First-principles data

Calculations on an extra Zn atom in hydrogenated amorphous silicon carbonitride (SiCN:H) with 21% H (mean over cells' lowest sites) with DFT (r2SCAN) (remark: not checked against measurements; the glass is a bond-switching model; the guest binds to a flaw of the glass in some cells) yield a (2+/0) defect level above the top of the valence band of 0.56 eV.
With DFT (r2SCAN), we obtain for substitutional Mn on the Ga site in monoclinic indium gallium zinc oxide (space group P2/m, monoclinic) (cations ordered, energetically most favourable configuration at each charge) (remark: one charge would lose its carrier to a band; not checked against measurements) a (0/-) defect level above the top of the valence band of 2.33 eV, a dε(0/-1)/dP, referenced to the VBM of 24 meV/GPa and a pressure coefficient of the energy separation from the (0/-1) level up to the CBM of -4 meV/GPa.
With hybrid DFT (HSE06), we obtain for substitutional S on the O site in monoclinic hafnium(IV) oxide (space group P2₁/c, monoclinic) (3-fold Hf-coordinated O site, mean distance 2.08 Å, total magnetic moment 0 μB for q = +4 and 1 μB for q = +3, metastable configuration for q = +3) (remark: it has rearranged away from the named sites; the same atoms are lower as another defect; one charge is never the lowest (negative U)) a (4+/3+) defect level above the top of the valence band of 2.09 eV and a (4+/3+) defect level below the bottom of the conduction band of 3.63 eV.
With HSE06 (relaxed in HSE06), we obtain for interstitial O in a non-crystalline In-Ga-Zn mixed oxide (In:Ga:Zn = 1:4:1 by moles of metal) (at a site where it rests at charge 0 as a peroxide ion, with O bonded to Ga at 1.85 Å, and O bonded to Ga at 1.87 Å, Ga at 2.26 Å) (remark: a learned potential made the glass; not checked against measurements, and a related check on crystals missed; one site in one model; includes a lasting rearrangement of the glass) a (0/2-) defect level above the top of the valence band of 1.46 eV.